Q: What does HSE give for intermetallic ScCo₃Al₂ [P4/mmm, #123]?
A: The volume is 12.3 Å³/atom.

Task: estimate the GGA-PBEsol result for cesium rubidium calcium phosphide (CsRbCa₂P₂) [P4mm, #99].
Answer: elastic constant C13 16.53 GPa, elastic constant C33 38.93 GPa, elastic constant C44 6.43 GPa, Poisson's ratio (Hill average) 0.291, longitudinal speed of sound in a polycrystal 3.647 km/s and transverse speed of sound in a polycrystal 1.979 km/s